* C11H12Br2N2Pd [P-1]: r2SCAN+rVV10 shifted to the HSE06 gap refractive index n for 589 nm light polarised at 34° to the c axis 1.83, refractive index n at 12° from [100] (λ = 589 nm) 1.99, n (λ = 589 nm, E at 32° to b) 2.20
* Mn4Nb2O9 [Cc]: r2SCAN+U shifted to the HSE06 gap refractive index n at 25° from [100] (λ = 589 nm) 2.26, refractive index n for 589 nm light polarised at 28° to the c axis 2.30, refractive index at 589 nm for light polarized along b 2.32